Calculated properties

crystal, symmetry, system, theory, remark, result
a-In-Zn-O (In:Zn = 1:3) containing an H_i defect, -, "153-atom sample no. 7, Fermi level at the conduction band minimum, against ½H2", DFT-HSE06, a learned potential made the glass; not checked against measurements, "formation energy at the most stable site (charge +1) -1.45 eV; formation energy at the most stable site (charge -1, counting only the hydride at -1) 0.95 eV; formation energy at the most stable site (charge -1, as a hydroxyl beside two trapped electrons) 0.50 eV"
Sr-doped polar orthorhombic ZrO₂ (Pca2₁) with Sr on 3.12% of cation sites and charge-compensating vacancies on 1.56% of O sites, -, "stress-free, one quasi-random Zr31SrO63 cell, uniform polarization reversal with the polar and spacer layers swapping roles", r2SCAN+rVV10, this method missed its lab check; real films switch at far lower fields, intrinsic coercive field from the path's steepest slope (forward) 8.7 MV/cm; intrinsic coercive field from the path's steepest slope (backward) 7.2 MV/cm
gaseous BCl(OMe), -, name: chloro(methoxo)boron, ωB97M-V//ωB97X-D3(BJ), -, change in the cation's energy on relaxing from the neutral's geometry -1.80 eV; change in the anion's energy on relaxing from the neutral's geometry -0.49 eV
Si(110) covered with adsorbed H, -, "band of the bend of SiH bonded to Ge and two Si (2 modes per cell) at the reacting site after the step H* + H* → H2(g) (at two bonded surface atoms (Ge-H and Ge-H)), 1.3 nm² cell", DFT-PBEsol, the product may have lower forms, harmonic wavenumber (intensity-weighted mean) 582 cm-1
sapphire (aluminum(III) oxide), -, "carbon incorporated on the oxygen sublattice (CO), charge +4, C relaxed off the site, like an interstitial beside a vacancy, no free-carrier scattering, 1e20 defects/cm³, averaged over directions", HSE06 (partly with r2SCAN force constants) + T-matrix and Boltzmann transport, the same calculation in r2SCAN missed its lab check on dopants that give free carriers, lattice thermal conductivity at 300 K (with only the defect's mass change) 37.2 W/(m K)
Si(001) surface with a 2×1 surface unit cell and H termination, -, "reaction Cl(g) + H* → HCl(g) (abstraction by a radical) at a surface Ge atom next to Si, 2.36 nm² cell", HSE06-D3(BJ)//r2SCAN+rVV10 with a CCSD(T) cluster correction, r2SCAN+rVV10 missed its lab check on barriers; no saddle was found, "overall barrier (largest rise from any state to a later one, desorption included) 0.19 eV"
pristine amorphous HfO₂, -, "reaction SiMe3(NMe2) → SiMe3* + NMe2* (dissociative adsorption), 1.19 nm² cell", HSE06-D3(BJ)//r2SCAN+rVV10, r2SCAN+rVV10 missed its lab check on barriers; one patch of a glass that a learned potential made, activation barrier (from the adsorbed state) 0.80 eV; transition-state energy (relative to the separated reactants) -1.05 eV; reverse barrier 1.51 eV; overall barrier (largest rise from any state to a later one) 0.80 eV
gas-phase dissociation GaF3(NHMe2) → GaF3 + HNMe2, -, -, r2SCAN-D4//ωB97X-D3(BJ), not checked against measurements, bond dissociation energy at 0 K 1.87 eV
moly disilicide, "I4/mmm, tetragonal", "C11b structure, in tension along [100], other stresses relaxed", RPBE, past the first instability in r2SCAN, true tensile stress (at 15% tensile strain) 34.2 GPa; true tensile stress (at 16.2% tensile strain) 33.9 GPa; true tensile stress (at 17.5% tensile strain) 32.1 GPa
bare Si₀.₅Ge₀.₅(100) slab whose surface dimers are buckled with p(2×2) periodicity, -, "GeCl4 adsorbed, 1.22 nm² cell, gas at 10 Pa", transition-state theory on HSE06-D3(BJ)//r2SCAN+rVV10, not checked against measurements; one random arrangement of the alloy, "log10 of the equilibrium fractional coverage by the intact molecule, ignoring reactions (250 °C) -6.0"
gaseous Hf(CH2Ph)Cl3, -, name: (benzyl)trichlorohafnium, ωB97M-V//ωB97X-D3(BJ), not checked against measurements, vertical ionization energy 8.59 eV; adiabatic ionization energy (the cation is rearranged) 7.60 eV; vertical electron affinity 0.57 eV; adiabatic electron affinity (the anion is rearranged) 1.02 eV; anion vertical detachment energy (the anion is rearranged) 1.66 eV
adsorbate-free Ru(0001), -, "O atom (bonded to H and C) of intact adsorbed acetic acid, coverage 0.99 per nm²", r2SCAN+rVV10, -, bond length O-H 1.01 Å; bond length O-C 1.31 Å; height above the adsorbate-free surface's top heavy atom 3.1 Å